Compound; Case; Method; Remark; SAM formation energy per molecule vs the unfunctionalized surface and gas-phase precursor (negative if exothermic) [eV]; Energy change per unit area on reaction of the gas with the uncoated surface (negative if energy is released) [eV/nm²]
bare Cu(111); ordered monolayer of the amine C6H7N (R-NH2 → RNH2*, R = phenyl), 5.21 molecules per nm², 2 per cell; rev-vdW-DF2; "not checked against measurements; not every molecule is bonded to the surface"; -0.67; -3.5